Compound & Space group & Case & Functional & Remark & E_ads per O atom (vs. ½ O2, negative = exothermic, ZPE excluded) [eV] \\
\hline
Ir & Fm-3m & free-standing 1.78 nm thick (111) film, 8 atomic layers, with 7.8 O atoms/nm² adsorbed in an ordered layer on the top face & RPBE on rescaled r2SCAN geometries & not checked against measurements & -1.30 \\
NiAl & Pm-3m & free-standing 0.72 nm thick (100) film, 5 atomic layers, both faces Al-terminated, with 6.1 O atoms/nm² adsorbed in an ordered layer on the top face & PBEsol on rescaled r2SCAN geometries & not checked against measurements & -3.84 \\
MoSi2 & I4/mmm & free-standing 1.17 nm thick (001) film, 9 atomic layers, both faces Si-terminated and cut 1.29 Å above the next Mo layer, with 9.7 O atoms/nm² adsorbed in an ordered layer on the top face & DFT-r2SCAN & not checked against measurements; partly reconstructed from the ideal cut & -3.11 \\
CoSi2 & Fm-3m, #225 & freestanding (111) thin film (t = 1.84 nm), slab of 18 atomic layers cleaved to leave Si 0.77 Å above the underlying Co plane on each face, upper face carrying an ordered array of 8.2 O adatoms per nm² & PBEsol on rescaled r2SCAN geometries & not checked against measurements & -2.54 \\